DFT (r2SCAN) predicts that NiCoTa₄ (Cmmm, #65) (2:2 superlattice) has a mean nearest-neighbour (NN) distance of cobalt for a coordination number of 10 of 2.570 angstrom.